Calculated properties

## Ge<sub>2</sub>LaNi<sub>2</sub>Ti (P-3m1)
SevenNet-l3i5 (machine-learned potential) results
lowest Γ-point phonon frequency excluding acoustic modes (imaginary reported as negative): 74.85 cm^-1

## MgNi (P6<sub>3</sub>/mmc), (10-10) slab, 8.6 Å thick film
DFT-r2SCAN results
theoretical electronic band gap: 0.0 eV

## MgS<sub>7</sub>TeZn<sub>7</sub> (P1), neutral missing sulfur atom (site 6 of 7), 32-atom supercell, elemental reference states
DFT-PBEsol results
E<sub>form</sub>: 3.6 eV

## AlMgNiPt (F-43m), (110) slab, 17.0 Å thick film
HSE03 results
theoretical electronic band gap: 0.0 eV

## Ba<sub>2</sub>H<sub>2</sub>Se (P-3m1), (10-11) slab, 6.9 Å thick film
DFT (LDA) results
electron affinity: 2.0 eV

## Al<sub>3</sub>Ru<sub>6</sub>Ta<sub>2</sub>Ti (P-3m1)
PET-OMat-S (machine-learned potential) results
formation energy: -0.7 eV per atom

## CHf<sub>4</sub>N<sub>4</sub>Ti (I4/m), oxygen on the nitrogen site, substituted fraction x = 1/16
DFT-HSE06 results
near-Fermi-level density of states (DOS, window half-width ≈ 0.4 eV): 0.265 states/eV per atom

## FeY<sub>4</sub>Zn<sub>3</sub> (P4/mmm), gallium on the zinc site (14-fold site), substituted fraction x = 1/12
DFT-r2SCAN results
remark: doubtful
net spin magnetic moment per cell: 5.87 μB

## GeHfO<sub>4</sub> (P2<sub>1</sub>2<sub>1</sub>2), (001) slab, 11.0 Å thick film
MS0 results
remark: doubtful: it includes the strain energy of another functional's geometry
surface energy σ: 2.9 J/m²

## GeSc<sub>4</sub>SnTe<sub>8</sub> (C222)
DFT-HSE06 results
remark: doubtful: it includes the strain energy of another functional's geometry
GeSc<sub>2</sub>Te<sub>4</sub>–SnSc<sub>2</sub>Te<sub>4</sub> mixing energy (I-4m2 endmembers as reference): -1.281 meV atom⁻¹

## V8Mo4Cr (C2/m), (001) surface, 9.1 Å film
r2SCAN+rVV10 results
near-Fermi-level density of states (DOS, window half-width ≈ 0.2 eV): 0.990 states/eV per atom

## Ca<sub>2</sub>S<sub>4</sub>Si (Fddd), yttrium on the calcium site, substituted fraction x = 1/8
DFT (LDA) results
remark: doubtful
net spin magnetic moment per cell: 0.082 μB
maximum spin magnetic moment on a single atom: 0.036 μB

## CMgN<sub>2</sub> (I-42d), (110) slab, 6.3 Å thick film
DFT-r2SCAN results
ionization energy: 6.7 eV

## Cs<sub>2</sub>I<sub>4</sub>Te (I4/mmm), bismuth on the tellurium site, substituted fraction x = 1/4
PET-OMat-S (machine-learned potential) results
substitution energy: -0.2 eV

## TeZn, vanadium on the zinc site, with 12.5% vanadium
DFT-r2SCAN results
net spin magnetic moment per cell: 3 μB
maximum spin magnetic moment on a single atom: 2.657 μB

## Ba<sub>5</sub>P<sub>3</sub> (P6<sub>3</sub>/mcm)
DFT-r2SCAN results
atomic volume: 36 Å³/atom

## Li<sub>2</sub>O (P4<sub>2</sub>/mnm), (110) slab, 9.1 Å thick film
DFT-PBEsol results
surface energy σ: 0.7 J/m²

## CaAl2O4 (P21/m), (010) surface, 5.7 Å film
DFT-PBEsol results
ionization energy: 5.5 eV

## As<sub>3</sub>CsMg<sub>4</sub> (P4/mmm), neutral missing arsenic atom (8-fold site), 32 atoms per supercell
DFT-r2SCAN results
avg. 1NN radial relaxation around the defect (+ outward, − inward): -0.057 angstrom
maximum host-atom displacement Δr<sub>max</sub>: 0.079 angstrom

## N<sub>2</sub>ScY (I4<sub>1</sub>/amd), (001) slab, 9.3 Å thick film
MS2 results
electron affinity: 2.9 eV

## Hf3ZrS5Te3 (Pm)
r2SCAN+D3(BJ) results
cell length a: 6.483 angstrom
lattice parameter b: 3.755 angstrom
length of lattice vector c: 12.67 angstrom

## Al<sub>3</sub>Ca<sub>2</sub>Pt (R-3m), neutral calcium-on-aluminum antisite defect, 24-atom supercell, elemental reference states
rev-vdW-DF2 results
remark: doubtful: it includes the strain energy of another functional's geometry
E<sub>form</sub>: 1.8 eV

## Ag<sub>4</sub>O<sub>5</sub>Te (I4/m)
DFT-PBEsol results
remark: without LO-TO splitting
top zone-centre optical mode: 672 cm^-1

## Y2Zr2N3 (P-1), neutral N vacancy (next to 3 Y and 3 Zr), 35-atom cell
DFT-r2SCAN results
near-Fermi-level density of states (DOS, window half-width ≈ 0.4 eV): 0.427 states/eV per atom